Calculations on O1-NiO2 (P-3m1) with r²SCAN's bands fitted to HSE06's (with spin-orbit coupling) yield a band-gap energy of the bands employed, from HSE06 with spin-orbit coupling (SOC) of 2.49 eV.